Simulation summary

Task: estimate the r2SCAN meta-GGA result for a (0001) slab of Li₃SiS [R-3m, rhombohedral].
Answer: surface energy 0.35 J/m²